Calculated properties

Task: estimate the r²SCAN with spin–orbit coupling result for GeSc₂Te₄ (space group C2/m, No. 12) (remark: The undoped crystal's own electrons and holes change the coefficient by 10 μV/K or more up to 10¹⁹ per cm³ at 600 K and up to 10²⁰ at 900 K, and the second set's often at heavier doping and lower temperature too. Those values, of which some even have their sign reversed, hang on the gap, and on giving electrons and holes the same relaxation time. r2SCAN usually makes a gap too narrow. HSE06 gives these bands a gap of 0.66 eV).
Answer: intrinsic conductivity normalised by the relaxation time τ at 300 K 0.0025 ×10¹⁸ per Ω m s, intrinsic conductivity normalised by the relaxation time τ at 600 K 0.23 ×10¹⁸ per Ω m s and intrinsic conductivity normalised by the relaxation time τ at 900 K 1.4 ×10¹⁸ per Ω m s

Task: estimate the HSE06 with spin–orbit coupling result for Ag₃F₃O₃Se (space group R3, No. 146).
Answer: intrinsic conductivity normalised by the relaxation time τ at 600 K 0.0015 ×10¹⁸ per Ω m s and intrinsic conductivity normalised by the relaxation time τ at 900 K 0.053 ×10¹⁸ per Ω m s